With RPBE//r²SCAN+rVV10, we obtain for the etch step (*O)2SiF2 + HF(g) + NH3(g) → (*O)SiF3 + *OH + NH3(g) (HF breaking the Si-O back bond, with NH3 as the proton's relay; once the site has reacted with 2 HF) on α-quartz SiO2(0001), fully dehydroxylated, Si–O–Si bridged (in-plane cell area of 1.44 nm²) (remark: not checked against measurements; a better way to the gas may need less) an E_des of the gaseous product of 0.41 eV.